Computed values

(111) face of bare copper, ordered monolayer of the amine C18H39N (R-NH2 → RNH2*, R = octadecyl), 3.64 molecules per nm², 1 per cell by rev-vdW-DF2 (remark: this kind of calculation missed its lab check) => monolayer thickness (from the uncoated surface's top atom to the molecules', not counting H) 16.0 Å